Computed values

ωB97M-V/SMD//B3LYP-D4 with no outer waters predicts that [Pt(C2O4)(OH)2(H2O)2] (solvent: water) (octahedral, singlet, ligand bound by 2 carboxyl O; ligand, in any protonation state: oxalate) has a highest occupied molecular orbital (HOMO) energy of -10.383 eV, a lowest unoccupied MO energy (orbital may be spatially diffuse) of -0.396 eV, a solvation energy from a continuum solvent model of -213.5 kJ/mol and a dipole moment of 19.58 D.

PBEsol ΔSCF on r2SCAN+rVV10 geometries predicts that a Zr atom (in Cl2Zr; bonded to 2 Cl, and to 3 O of the surface) of the adsorbed product of the step O-H* + O-ZrCl3* → (O)2ZrCl2* + HCl (earlier: ZrCl4 binds at O-H and loses Cl as HCl) on amorphous InGaZnO4 with a surface OH density of 6.9 nm⁻² (surface concentration Γ = 0.86 nm⁻²) (remark: its lab check passed, but had no case like this; one small patch, and a learned potential made the glass; the surface is metastable, as it has a lower form; its calibration, in a metal, may not carry over; the product may have lower forms; less sure for a transition metal in a compound) has a Zr 3d5/2 core ionization energy (relative to the vacuum level of the surface with no adsorbate, calibrated using one experimental peak) of 185.54 eV.

PW6B95-D3(BJ)//ωB97X-D3(BJ) predicts that the gas-phase protolysis MnCp2 + HCOOH → Mn(HCOO)Cp + CpH (remark: the same calculation in ωB97M-V missed its lab check on transition metals' reaction enthalpies; a ground state's spin is unsure) has a ΔH_rxn at 298 K of -28.4 kJ/mol.

ωB97X-D3(BJ) gives the gas-phase proton-transfer reaction TiBr3I + HI → TiBr2I2 + HBr a newly formed Ti–I bond distance in product 1 of 2.49 angstrom, a Mayer bond order of the new Ti-I bond in the first product of 1.33, a q_Ti (Hirshfeld, product 1) of 0.24 e, a H-Br bond length in the second product (bond formed by the reaction) of 1.42 angstrom and a Mayer bond order of the second product's new hydrogen–bromine bond of 0.99.

r2SCAN-D4/SMD//B3LYP-D4 predicts that the aqueous cleavage of the Si-O bond of SiF3-OAl(OH)2(H2O) (a cluster model of a silicate of Al) by HF2⁻ (3 further explicit waters, etchant at 1 mol/L, associative path) (remark: this method missed its lab check; includes the metal's uptake of water; the metal may hold too few waters; forms with a further bridge, which can be much lower, were left out) has a G_rel of the reactant complex (RC) at 25 °C, with the infinitely separated reactants set to zero of -30.0 kJ/mol, a Gibbs free energy of the first transition state (Si-F bond formation) relative to the separated reactants at 25 °C of -15.0 kJ/mol, a Gibbs free energy of the first intermediate (adduct) relative to the separated reactants at 25 °C of -40.4 kJ/mol, a free energy of intermediate 2 (an adduct) with respect to the isolated reactants at 25 °C of -35.6 kJ/mol, a ΔG‡(TS3) relative to separated reactants (Si–F formation + 2 H transfers, 25 °C) of -14.5 kJ/mol and a free energy of adduct intermediate IM3 with respect to the isolated reactants at 25 °C of -63.6 kJ/mol.

r2SCAN meta-GGA gives an O atom (bonded to 3 Ga; to 1 In and 3 Ga without the defect; 2.57 Å from the defect) at interstitial H (charge -1; as H on metal; nearest metals In at 1.8 Å, In at 2.0 Å, Ga at 2.7 Å, Ga at 2.9 Å and Ga at 3.0 Å) in a-InGaO (In:Ga = 1:2) (remark: not checked against measurements; a learned potential made the glass; usually not the lowest form at this charge; without the cell's charged background, about 0.2 eV higher per unit of positive charge; with the core hole its sign may differ) an initial-state O 1s binding energy relative to the average for oxygen in the defect-free film of 0.57 eV and an initial-state O 1s core-level binding energy shift relative to the same atom in the defect-free structure of -0.08 eV.

HISS predicts that interstitial carbon near the interfaces of SiO2 with the two polar faces of 4H-SiC (model 3) (0.6 Å into the amorphous SiO2 from interface 2, the C face, (000-1), of 4H-SiC against SiO2, bonded to 1 C + 1 O at charge +2, bonded to 1 C + 1 H + 2 Si at charge -2, Fermi level at the VBM of 4H-SiC, against graphite) (remark: one site in one model; the defect moves or rebonds away from this site; not checked against measurements) has a formation energy of the -2 charge state of 9.85 eV.

RPBE//r2SCAN+rVV10 predicts that the reaction O-H* + SnI4 → O-SnI3* + HI (first ligand exchange) on (-111) surface of monoclinic HfO2, hydroxylated with 2.3 terminal and 2.3 bridging OH per nm² (A_cell = 1.31 nm²) (remark: not checked against measurements) has an adsorption energy E_ads of the reactant (negative = exothermic) of 0.49 eV, an E(separated products) − E(separated reactants) of 1.18 eV, an energy of reaction with all products still adsorbed, relative to the isolated reactants of 1.34 eV and a desorption energy of the gas-phase product of -0.16 eV.

r2SCAN on HSE06 geometries predicts that the complex formed by an interstitial H atom and a P-for-Si substitution (H_i–P_Si) in 3C-SiC in F-43m, cubic (3C polytype, charge +1, spin 1/2, about C3v symmetry, nucleus: C with 1 H at 1.09 Å and 3 Si at 1.86 Å, 2.82 Å from the atom with the most spin) (remark: this charge is never the stable one) has a net spin within the atom's Voronoi cell of 0.045 electrons.

PBEsol ΔSCF on r2SCAN+rVV10 geometries gives a C atom (in C3H7O2V; bonded to 3 H and C; one of 2 alike) of the adsorbed product of the step O-VO(OiPr)2* + H → O-VO(OiPr)* + iPrOH (earlier: VO(OiPr)3 binds at O-H and loses OiPr as iPrOH) on α-cristobalite SiO2(101) with 4.9 single silanols per nm² (coverage 0.61 per nm²) (remark: its lab check passed, but had no case like this; the product may have lower forms) a C 1s core ionization energy (relative to the vacuum level of the surface with no adsorbate, calibrated using one experimental peak) of 289.95 eV.

HSE06 on r2SCAN geometries gives an O atom (bonded to 3 In; 2.79 Å from the defect) at interstitial H (charge +1; as a hydroxyl; nearest metals In at 2.5 Å, In at 2.6 Å, In at 2.7 Å, In at 2.8 Å and In at 3.0 Å) in In2O3 with an amorphous structure (remark: such values missed their lab check; a learned potential made the glass) a C_Q (e²qQ/h) of ¹⁷O of 4.86 MHz.

PBE0-D3(BJ)/SMD//B3LYP-D4 gives the oxidation of the Ga–Sb bond in the GaSb cluster model Ga(OH)2(H2O)-SbH2 by H2O2 in aqueous solution (3 extra explicit H2O, [etchant] = 1 M, multistep oxidation pathway) (remark: this method missed its lab check; the change with temperature is unreliable; B3LYP-D4 and ωB97M-V disagree, so the saddle may be misplaced; the metal has fewer neighbors than in many solids, so may react far more easily than its film; the metal may hold too few waters; ωB97M-V's barriers on metals are below measured ones) a log10 of the reaction rate per bond in 1/s from the Eyring equation at 80 °C with 1 M etchant of -1.0.

r2SCAN with HSE06 band edges gives an interstitial Ar atom (Ar_i) in zircon-type HfSiO4 (μ_i = μ_i(pure element) for every species) (remark: a lower state may be missing; not checked against measurements) a ΔH_f (E_F = E_VBM + E_g/2) of 7.88 eV and a most stable charge state with the Fermi level at midgap of 0.00 e.

r2SCAN meta-GGA gives an O atom (bonded to 2 In and 2 Zn; 3.10 Å from the defect) at an O vacancy with one H 2.8 Å away (charge -1; as H on metal; the missing O was bonded to 2 In and 1 Zn; the metals nearest to the vacant site are In at 1.8 Å, Zn at 1.9 Å, In at 2.5 Å, Zn at 2.7 Å and In at 3.6 Å) in amorphous In-Zn oxide (In:Zn = 5:1) (remark: not checked against measurements; a learned potential made the glass; it may ionize in a larger cell; metals trap two of the electrons, and in HSE06 such forms are almost never as stable as charge +1; without the cell's charged background, about 0.2 eV higher per unit of positive charge; with the core hole its sign may differ) an initial-state O 1s binding energy relative to the average for oxygen in the defect-free film of -0.04 eV and an initial-state O 1s core-level binding energy shift relative to the same atom in the defect-free structure of 0.23 eV.

PBEsol on rescaled r2SCAN geometries predicts that a free-standing 1.51 nm diameter [001] nanowire of NiSi in Pnma (84 atoms per repeat, as Ni42Si42) (remark: partly reconstructed from the ideal cut) has an electronic density of states at the Fermi energy, N(E_F) of 0.366 states/(eV atom).

transition-state theory on RPBE with r2SCAN+rVV10's prefactor gives a lone In adatom at a step of Cu(100) whose edge runs along a close-packed row (remark: the same calculation in r2SCAN+rVV10 missed its lab check on barriers; the prefactor is assumed, and may be tenfold off) a rate constant k(25 °C) per path for descent of the step by the exchange mechanism of 8900 s⁻¹, a rate constant k(100 °C) per path for descent of the step by the exchange mechanism of 430000 s⁻¹, a rate constant k(250 °C) per path for descent of the step by the exchange mechanism of 3.5e+07 s⁻¹ and a rate constant k(400 °C) per path for descent of the step by the exchange mechanism of 4.1e+08 s⁻¹.